Ga<sub>2</sub>O<sub>3</sub> with an amorphous structure, O atom (bonded to 3 Ga; 3.29 Å from the defect) at an O vacancy (charge +2; the missing O was bonded to 3 Ga; nearest metals Ga at 2.1 Å, Ga at 2.1 Å, Ga at 2.2 Å, Ga at 3.1 Å and Ga at 3.1 Å) | r2SCAN (remark: not checked against measurements; a learned potential made the glass; without the cell's charged background, about 0.2 eV higher per unit of positive charge; with the core hole its sign may differ) | ΔE<sub>B</sub>(O 1s, initial state) with respect to the pristine-film O average: 0.55 eV | initial-state chemical shift of the O 1s XPS binding energy from the same atom's defect-free value: 0.85 eV
amorphous Ga-Zn-O with Ga:Zn = 5:1, O atom (bonded to 3 Ga; 2.68 Å from the defect) at an O vacancy (charge 0; the missing O was bonded to 3 Ga; nearest metals Ga at 1.4 Å, Ga at 1.6 Å, Ga at 2.6 Å, Ga at 3.3 Å and Ga at 3.3 Å) | r2SCAN (remark: not checked against measurements; a learned potential made the glass; includes a lasting rearrangement of the glass; with the core hole its sign may differ) | ΔE<sub>B</sub>(O 1s, initial state) with respect to the pristine-film O average: 0.07 eV | initial-state chemical shift of the O 1s XPS binding energy from the same atom's defect-free value: 0.08 eV
amorphous Ga-Zn-O with Ga:Zn = 1:1, O atom (bonded to 1 Ga and 3 Zn; 3.03 Å from the defect) at an O vacancy (charge +2; the missing O was bonded to 2 Ga and 2 Zn; nearest metals Ga at 2.2 Å, Zn at 2.4 Å, Zn at 2.5 Å, Ga at 2.6 Å and Ga at 3.2 Å) | r2SCAN (remark: not checked against measurements; a learned potential made the glass; without the cell's charged background, about 0.2 eV higher per unit of positive charge; with the core hole its sign may differ) | ΔE<sub>B</sub>(O 1s, initial state) with respect to the pristine-film O average: 0.47 eV | initial-state chemical shift of the O 1s XPS binding energy from the same atom's defect-free value: 0.22 eV
amorphous Ga-Zn-O with Ga:Zn = 1:2, O atom (neighbours Ga at 1.81 Å (which has 4 O), Zn at 1.94 Å (4 O), Zn at 2.02 Å (4 O), Zn at 2.21 Å (4 O)), quenched sample no. 4, free of defects | r2SCAN (remark: not checked against measurements; a learned potential made the glass) | ΔE<sub>B</sub>(O 1s, initial state) with respect to the pristine-film O average: 0.11 eV
amorphous indium gallium zinc oxide with an atomic ratio of In:Ga:Zn = 1:2:1, O atom (bonded to 3 Ga and 1 Zn; 3.06 Å from the defect) at an O vacancy (charge +2; the missing O was bonded to 2 Ga and 1 Zn; nearest metals Ga at 2.5 Å, Zn at 2.7 Å, Ga at 2.7 Å, Ga at 2.9 Å and Ga at 3.1 Å) | r2SCAN (remark: not checked against measurements; a learned potential made the glass; without the cell's charged background, about 0.2 eV higher per unit of positive charge; with the core hole its sign may differ) | ΔE<sub>B</sub>(O 1s, initial state) with respect to the pristine-film O average: 0.81 eV | initial-state chemical shift of the O 1s XPS binding energy from the same atom's defect-free value: 0.22 eV
amorphous In-Ga-Zn oxide (In:Ga:Zn = 3:2:1), O atom (bonded to 2 In and 1 Ga; 3.74 Å from the defect) at an O vacancy holding one H (charge -1; as H on metal; the missing O was bonded to 3 In; nearest metals In at 1.9 Å, In at 2.0 Å, In at 2.4 Å, In at 3.0 Å and Ga at 3.5 Å) | r2SCAN (remark: not checked against measurements; a learned potential made the glass; metals trap two of the electrons, and in HSE06 such forms are almost never as stable as charge +1; without the cell's charged background, about 0.2 eV higher per unit of positive charge; with the core hole its sign may differ) | ΔE<sub>B</sub>(O 1s, initial state) with respect to the pristine-film O average: -0.07 eV | initial-state chemical shift of the O 1s XPS binding energy from the same atom's defect-free value: -0.11 eV
amorphous indium gallium zinc oxide with an atomic ratio of In:Ga:Zn = 1:3:6, O atom (bonded to 1 Ga and 2 Zn; 2.73 Å from the defect) at interstitial H (charge -1; as H on metal; nearest metals Zn at 1.7 Å, Ga at 1.9 Å, Zn at 2.1 Å, Ga at 2.4 Å and Zn at 2.9 Å) | r2SCAN (remark: not checked against measurements; a learned potential made the glass; usually not the lowest form at this charge; without the cell's charged background, about 0.2 eV higher per unit of positive charge; with the core hole its sign may differ) | ΔE<sub>B</sub>(O 1s, initial state) with respect to the pristine-film O average: -0.47 eV | initial-state chemical shift of the O 1s XPS binding energy from the same atom's defect-free value: 0.07 eV
amorphous In-Zn-O with In:Zn = 1:5, O atom (bonded to 1 In and 3 Zn; 2.66 Å from the defect) at an O vacancy with one H 2.6 Å away (charge +1; as H on metal; the missing O was bonded to 1 In and 3 Zn; the metals nearest to the vacant site are Zn at 2.4 Å, Zn at 2.6 Å, Zn at 2.7 Å, In at 2.9 Å and Zn at 3.1 Å) | r2SCAN (remark: not checked against measurements; a learned potential made the glass; includes a lasting rearrangement of the glass; without the cell's charged background, about 0.2 eV higher per unit of positive charge; with the core hole its sign may differ) | ΔE<sub>B</sub>(O 1s, initial state) with respect to the pristine-film O average: 0.02 eV | initial-state chemical shift of the O 1s XPS binding energy from the same atom's defect-free value: 0.04 eV
amorphous indium gallium zinc oxide with an atomic ratio of In:Ga:Zn = 1:4:1, O atom (bonded to 1 In, 2 Ga and 1 Zn; 3.62 Å from the defect) at an O vacancy holding one H (charge +1; as H on metal; the missing O was bonded to 2 Ga and 1 Zn; nearest metals Ga at 1.7 Å, Ga at 2.2 Å, Zn at 2.7 Å, Ga at 2.9 Å and Ga at 3.5 Å) | r2SCAN (remark: not checked against measurements; a learned potential made the glass; without the cell's charged background, about 0.2 eV higher per unit of positive charge; with the core hole its sign may differ) | ΔE<sub>B</sub>(O 1s, initial state) with respect to the pristine-film O average: 0.49 eV | initial-state chemical shift of the O 1s XPS binding energy from the same atom's defect-free value: 0.40 eV
amorphous In-Ga-O with In:Ga = 2:1, O atom (bonded to 4 In; 2.56 Å from the defect) at an O vacancy holding one H (charge +1; as H on metal; the missing O was bonded to 4 In; nearest metals In at 2.2 Å, In at 2.2 Å, In at 2.5 Å, In at 2.6 Å and Ga at 3.6 Å) | r2SCAN (remark: not checked against measurements; a learned potential made the glass; without the cell's charged background, about 0.2 eV higher per unit of positive charge; with the core hole its sign may differ) | ΔE<sub>B</sub>(O 1s, initial state) with respect to the pristine-film O average: -0.04 eV | initial-state chemical shift of the O 1s XPS binding energy from the same atom's defect-free value: 0.23 eV
amorphous In-Zn-O with In:Zn = 1:3, O atom (bonded to 3 In and 2 Zn; 3.21 Å from the defect) at an O vacancy holding one H (charge +1; as H on metal; the missing O was bonded to 1 In and 3 Zn; nearest metals Zn at 1.7 Å, Zn at 2.2 Å, In at 2.2 Å, Zn at 2.5 Å and Zn at 3.2 Å) | r2SCAN (remark: not checked against measurements; a learned potential made the glass; without the cell's charged background, about 0.2 eV higher per unit of positive charge; with the core hole its sign may differ) | ΔE<sub>B</sub>(O 1s, initial state) with respect to the pristine-film O average: 0.17 eV | initial-state chemical shift of the O 1s XPS binding energy from the same atom's defect-free value: 0.01 eV
amorphous In-Ga-O with In:Ga = 1:5, O atom (bonded to 1 In and 2 Ga; 2.60 Å from the defect) at an O vacancy (charge 0; the missing O was bonded to 3 Ga; nearest metals Ga at 1.5 Å, Ga at 1.5 Å, Ga at 3.4 Å, Ga at 3.7 Å and Ga at 3.7 Å) | r2SCAN (remark: not checked against measurements; a learned potential made the glass; includes a lasting rearrangement of the glass; with the core hole its sign may differ) | ΔE<sub>B</sub>(O 1s, initial state) with respect to the pristine-film O average: -0.47 eV | initial-state chemical shift of the O 1s XPS binding energy from the same atom's defect-free value: -0.46 eV